Simulation summary

At the r2SCAN meta-GGA level, As on Si's site at the Frank partial of interstitial type in Si (Fd-3m) (Burgers vector 1/3⟨111⟩, line along ⟨110⟩, fault plane (111), core structure: 5/7 ring, with every atom fourfold, one defect per 15.4 Å of line) shows a d_min(As–X) in bulk, X = any neighboring atom, charge state +1 of 2.42 angstrom and a q_Löwdin(As), bulk, defect charge +1 of 0.04 e. At the r2SCAN meta-GGA level, substitutional As on the C sublattice at an anti-phase boundary on (110) in SiC (carborundum) (#216) (after a lateral shift from the ideal structure, charge state +1) shows a nearest-neighbour distance of As at the site closest to the fault plane of 1.898 angstrom and a distance between As and its closest neighboring atom, far from the fault of 2.192 angstrom. According to r2SCAN meta-GGA, As on Ge's site at the 90° Shockley partial in Ge (Fd-3m) (Burgers vector 1/6⟨112⟩, line along ⟨110⟩, glide plane (111), core structure: glide set, with the double-period reconstruction, one defect per 16.1 Å of line) has a nearest-neighbor distance of As at the dislocation core, charge state +1 of 2.44 angstrom, a q_Löwdin(As) at the dislocation core, defect charge q = +1 of 0.10 e, a lowest-energy site to core center distance (q = +1) of 4.5 angstrom and an excess Voronoi cell volume in the defect-free core at its preferred segregation site (charge state +1) of -5.8 %.